compound  case  functional  remark  result
bare Ru(0001)  reaction Ru(tmm)(CO)3 → Ru(tmm)(CO)2* + CO* (Ru(tmm)(CO)3 = tricarbonyl(trimethylenemethane)ruthenium) at a full inhibitor layer of p-toluidine (bound by toluidine → C7H8N* + ½ H2; 1.9 per nm²), less one molecule per cell,, 1.57 nm² cell  r²SCAN+rVV10  not checked against measurements; an unconfirmed saddle  transition-state energy (relative to the separated reactants) -3.42 eV; activation barrier (from the adsorbed state) 0.59 eV; shift of the transition-state energy by the inhibitor (inhibited less uninhibited surface, each at its best site) 0.51 eV
amorphous HfO2 with 6.7 OH per 100 Å² of surface  reaction [C8H17O3P]H* + Hf(NMe2)4 → [C8H17O3P]Hf(NMe2)3* + HNMe2 (Hf(NMe2)4 = tetrakis(dimethylamido)hafnium) at a full inhibitor layer of octylphosphonic acid (bound by OctPO3H2 + OH* → PC8H17O3* + H* + H2O; 5.0 per nm²), less one molecule per cell,, 1.19 nm² periodic slab, gas held at 10 Pa  transition-state theory on r²SCAN+rVV10  not checked against measurements; from a constrained structure, not a true saddle; one patch of a glass that a learned potential made; the final products' energy is unknown; the reference layer relaxed to a lower form; with estimated vibrations  log10 of the net rate per site in s⁻¹, ignoring competing reactions (150 °C) -53.0; log10 of the net rate per site in s⁻¹, ignoring competing reactions (250 °C) -44.4; log10 of the net rate per site in s⁻¹, ignoring competing reactions (350 °C) -38.5
bare Cu(100)  reaction MoCl5 → MoCl4* + Cl* at a full inhibitor layer of (dimethylamino)trimethylsilane (bound by SiMe3(NMe2) → SiC5H14N* + ½ H2; 2.0 per nm²), less one molecule per cell,, 1.01 nm² cell, gas at 10 Pa  transition-state theory on r²SCAN+rVV10  not checked against measurements; the product can fall back, so it assumes a further step that takes 1 s; with estimated vibrations  log10 of the net rate per site in s⁻¹, ignoring competing reactions (250 °C) -1.8; log10 of the net rate per site in s⁻¹, ignoring competing reactions (400 °C) -1.3; log10 of the net rate per site in s⁻¹, ignoring competing reactions (550 °C) -0.9
bare TiN(100) slab  reaction C5HF6O2* + H2 → Hhfac + H* at a full inhibitor layer of hexafluoroacetylacetone (enol) (bound by Hhfac → C5HO2F6* + ½ H2; 2.8 per nm²), 1.78 nm² periodic slab, gas held at 10 Pa  transition-state theory on r²SCAN+rVV10  this method missed its lab check on layers' densities and losses; a higher saddle may lie on the way; an unconfirmed saddle; an upper limit; its electronic state is in doubt  Arrhenius activation energy of the reaction from the adsorbed state (250 °C) 1.62 eV; log10 of the prefactor of the reaction from the adsorbed state in s⁻¹ (250 °C) 12.1; log10 of the rate constant of the reaction from the adsorbed state in s⁻¹ (250 °C) -3.5; log10 of the reaction probability per collision (250 °C) -22.9
bare W(110) surface  (cyclopentadienyl)tris(dimethylamido)hafnium adsorbed on a full inhibitor layer of butanethiol (bound by BuSH → C4H9S* + ½ H2; 6.1 per nm²), simulation cell cross-section 1.48 nm²  optB88-vdW//r²SCAN+rVV10  not checked against measurements  molecular adsorption energy (negative if bound) -0.73 eV
methylated amorphous SiO2 (a model of SiOCH), with 2.8 Si-CH3 and 1.4 OH per nm²  TiI4 adsorbed on a full inhibitor layer of (dimethylamino)trimethylsilane (bound by SiMe3(NMe2) + H* → SiC3H9* + C2H7N; 0.7 per nm²), 1.45 nm² cell  transition-state theory on optB88-vdW//r²SCAN+rVV10  not checked against measurements; one patch of a glass that a learned potential made; the slab may have a lower form; with estimated vibrations  log10 of the rate constant of molecular desorption in s⁻¹ (250 °C) 10.8; log10 of the rate constant of molecular desorption in s⁻¹ (400 °C) 12.3; log10 of the rate constant of molecular desorption in s⁻¹ (550 °C) 13.2